Simulation summary

r²SCAN+U gives PuZnAcO6 (space group P312) a formation energy relative to the convex hull of 90 meV/atom and a mass density of 7.73 g cm⁻³.